Calculated properties

| compound | symmetry | functional | result |
|---|---|---|---|
| BiRh4Mg3 | R-3m | r²SCAN | interband ε2 (3 eV) 10; interband ε2 (5 eV) 7.7 |
| ZnAg4Mg2Y | R-3m | r²SCAN | interband ε2 (3 eV) 11; interband ε2 (5 eV) 5.2 |
| Heusler InAg2Tb | - | r²SCAN | interband ε2 (0.5 eV) 16; interband ε2 (0.75 eV) 16; interband ε2 (1 eV) 25; interband ε2 (1.25 eV) 22; interband ε2 (1.5 eV) 19; interband ε2 (2 eV) 22 |
| ZnRhY | Cmcm | r²SCAN | interband ε2 (3 eV) 15; interband ε2 (5 eV) 6.1 |
| AlLaGe2 | Cmcm | r²SCAN | interband ε2 (3 eV) 17; interband ε2 (5 eV) 7.5 |
| ZnCo2Ta2Ti5 | P4/mbm | r²SCAN | interband ε2 (0.5 eV) 77; interband ε2 (0.75 eV) 45; interband ε2 (1 eV) 37; interband ε2 (1.25 eV) 30; interband ε2 (1.5 eV) 30; interband ε2 (2 eV) 25 |
| ScAuSn | P63mc | r²SCAN | interband ε2 (0.5 eV) 2.8; interband ε2 (0.75 eV) 11; interband ε2 (1 eV) 22; interband ε2 (1.25 eV) 17; interband ε2 (1.5 eV) 21; interband ε2 (2 eV) 24 |
| Ta10Ge7 | P-31m | r²SCAN | interband ε2 (3 eV) 16; interband ε2 (5 eV) 12 |
| IrSrN | P42/mmc | r²SCAN | interband ε2 (3 eV) 8.4; interband ε2 (5 eV) 3.4 |
| Rh2YSb2 | P4/nmm | r²SCAN | interband ε2 (3 eV) 11; interband ε2 (5 eV) 8.0 |
| Zn6Ag2Pd | P-62m | r²SCAN | interband ε2 (0.5 eV) 81; interband ε2 (0.75 eV) 49; interband ε2 (1 eV) 22; interband ε2 (1.25 eV) 18; interband ε2 (1.5 eV) 14; interband ε2 (2 eV) 12 |
| Ca2Pt2Zn15 | R-3m | r²SCAN | interband ε2 (0.5 eV) 165; interband ε2 (0.75 eV) 103; interband ε2 (1 eV) 67; interband ε2 (1.25 eV) 43; interband ε2 (1.5 eV) 27; interband ε2 (2 eV) 15 |
| Sn4Zn4Ba3 | Immm | r²SCAN | interband ε2 (0.5 eV) 21; interband ε2 (0.75 eV) 15; interband ε2 (1 eV) 15; interband ε2 (1.25 eV) 18; interband ε2 (1.5 eV) 18; interband ε2 (2 eV) 22 |
| Mg3NbPd4 | P4/mmm | r²SCAN | interband ε2 (0.5 eV) 69; interband ε2 (0.75 eV) 60; interband ε2 (1 eV) 40; interband ε2 (1.25 eV) 31; interband ε2 (1.5 eV) 22; interband ε2 (2 eV) 15 |
| Ga6Nb10N | P-31m | r²SCAN | interband ε2 (0.5 eV) 56; interband ε2 (0.75 eV) 46; interband ε2 (1 eV) 38; interband ε2 (1.25 eV) 30; interband ε2 (1.5 eV) 28; interband ε2 (2 eV) 26 |
| Zn2Pd9Mg | P4/mmm | r²SCAN | interband ε2 (3 eV) 9.8; interband ε2 (5 eV) 5.0 |